Simulation summary

r2SCAN predicts that Ga3Ti3Sc (P63/m, hexagonal) has a L* of 78, a CIELAB a* (+ red, − green) of 2, a CIE b* of -1 and a chroma in the CIE L*a*b* colour space of 2. r2SCAN gives Sn2Sr6Si (P-62m, hexagonal) a L* of 77, a CIELAB a* (+ red, − green) of -5, a CIE b* of 12 and a chroma in the CIE L*a*b* colour space of 13. r2SCAN predicts that FeRhAu (Cmcm) has a L* of 82, a CIELAB a* (+ red, − green) of 1, a CIE b* of 2 and a chroma in the CIE L*a*b* colour space of 2. r2SCAN gives Pt7TiCa2P3 (I-4m2, tetragonal) a L* of 77, a CIELAB a* (+ red, − green) of 0.00, a CIE b* of 2 and a chroma in the CIE L*a*b* colour space of 2. r2SCAN predicts that Zn10LaCa (Pmmm, orthorhombic) has a L* of 83, a CIELAB a* (+ red, − green) of -2, a CIE b* of -3 and a chroma in the CIE L*a*b* colour space of 3. r2SCAN predicts that Pt3LaSi2 (C2/m, monoclinic) has a L* of 77, a CIELAB a* (+ red, − green) of -1, a CIE b* of 11 and a chroma in the CIE L*a*b* colour space of 11. r2SCAN predicts that AuPt2Ti (P4/mmm, tetragonal) has a L* of 80, a CIELAB a* (+ red, − green) of 0.00, a CIE b* of -1 and a chroma in the CIE L*a*b* colour space of 1. r2SCAN predicts that Pd7Mn (Fm-3m, cubic) has a L* of 84, a CIELAB a* (+ red, − green) of 2, a CIE b* of 5 and a chroma in the CIE L*a*b* colour space of 5. r2SCAN gives Mg3Au3Ga2 (C2/m) a L* of 92, a CIELAB a* (+ red, − green) of -1, a CIE b* of 1 and a chroma in the CIE L*a*b* colour space of 1. r2SCAN predicts that SrPd4Te2 (P42/mnm) has a L* of 74, a CIELAB a* (+ red, − green) of 3, a CIE b* of 3 and a chroma in the CIE L*a*b* colour space of 4. r2SCAN predicts that Mn4Co3Rh (I4/mmm) has a L* of 76, a CIELAB a* (+ red, − green) of -2, a CIE b* of -6 and a chroma in the CIE L*a*b* colour space of 7. r2SCAN predicts that Zn8RuSc3 (R3m, rhombohedral) has a L* of 77, a CIELAB a* (+ red, − green) of 1, a CIE b* of 3 and a chroma in the CIE L*a*b* colour space of 3. r2SCAN predicts that IrRhLa2P2O2 (P-4m2, tetragonal) has a L* of 65, a CIELAB a* (+ red, − green) of -9, a CIE b* of 0.00 and a chroma in the CIE L*a*b* colour space of 9. r2SCAN predicts that InRhSm (P-62m, hexagonal) has a L* of 76, a CIELAB a* (+ red, − green) of -1, a CIE b* of -6 and a chroma in the CIE L*a*b* colour space of 6. r2SCAN+rVV10 gives RhLa3NTe (P21/m, monoclinic) a L* of 65, a CIELAB a* (+ red, − green) of 1, a CIE b* of -4 and a chroma in the CIE L*a*b* colour space of 4. r2SCAN predicts that AgPtSr2 (Amm2, orthorhombic) has a L* of 72, a CIELAB a* (+ red, − green) of 8, a CIE b* of 1 and a chroma in the CIE L*a*b* colour space of 8. r2SCAN+rVV10 gives BiScSr (I4/mmm, tetragonal) a L* of 67, a CIELAB a* (+ red, − green) of -5, a CIE b* of -6 and a chroma in the CIE L*a*b* colour space of 8. r2SCAN predicts that GaRh3La2 (R-3m, rhombohedral) has a L* of 79, a CIELAB a* (+ red, − green) of 2, a CIE b* of 4 and a chroma in the CIE L*a*b* colour space of 5. r2SCAN gives Ta3GeB2 (P63/mmc, hexagonal) a L* of 77, a CIELAB a* (+ red, − green) of 1, a CIE b* of 3 and a chroma in the CIE L*a*b* colour space of 4. r2SCAN+rVV10 predicts that InTe2 (C2/m, monoclinic) has a L* of 72, a CIELAB a* (+ red, − green) of -2, a CIE b* of 0.00 and a chroma in the CIE L*a*b* colour space of 2. r2SCAN predicts that In5ZnSc2 (Amm2, orthorhombic) has a L* of 85, a CIELAB a* (+ red, − green) of 0.00, a CIE b* of 6 and a chroma in the CIE L*a*b* colour space of 6. r2SCAN gives AlPd5Sb (P4/mmm, tetragonal) a L* of 80, a CIELAB a* (+ red, − green) of 3, a CIE b* of 3 and a chroma in the CIE L*a*b* colour space of 4. r2SCAN predicts that InNiLa2 (P4/mmm, tetragonal) has a L* of 82, a CIELAB a* (+ red, − green) of -3, a CIE b* of 7 and a chroma in the CIE L*a*b* colour space of 7. r2SCAN predicts that PdIr3Sc4 (P4/mmm, tetragonal) has a L* of 77, a CIELAB a* (+ red, − green) of 4, a CIE b* of 23 and a chroma in the CIE L*a*b* colour space of 23. r2SCAN predicts that La3Ni2Rh2As4 (P-3m1) has a L* of 72, a CIELAB a* (+ red, − green) of 0.00, a CIE b* of 4 and a chroma in the CIE L*a*b* colour space of 4. r2SCAN+rVV10 gives SrAg2TeSe4 (Imma) a L* of 83, a CIELAB a* (+ red, − green) of 0.00, a CIE b* of -2 and a chroma in the CIE L*a*b* colour space of 2. r2SCAN predicts that Ga2Rh4MgY (P4/mmm, tetragonal) has a L* of 77, a CIELAB a* (+ red, − green) of 2, a CIE b* of 7 and a chroma in the CIE L*a*b* colour space of 8. r2SCAN predicts that TiZr3As2P2 (P3m1, trigonal) has a L* of 75, a CIELAB a* (+ red, − green) of 0.00, a CIE b* of 4 and a chroma in the CIE L*a*b* colour space of 4. r2SCAN predicts that Au6CrMg (P4/mmm, tetragonal) has a L* of 84, a CIELAB a* (+ red, − green) of 4, a CIE b* of 10 and a chroma in the CIE L*a*b* colour space of 10. r2SCAN gives AuPd4Se (C2/c, monoclinic) a L* of 81, a CIELAB a* (+ red, − green) of 0.00, a CIE b* of 3 and a chroma in the CIE L*a*b* colour space of 3. r2SCAN predicts that InRh2Si (P4/mmm, tetragonal) has a L* of 75, a CIELAB a* (+ red, − green) of -2, a CIE b* of 3 and a chroma in the CIE L*a*b* colour space of 4. r2SCAN gives Cu3PdTi8 (P4/mmm, tetragonal) a L* of 83, a CIELAB a* (+ red, − green) of -3, a CIE b* of 5 and a chroma in the CIE L*a*b* colour space of 5.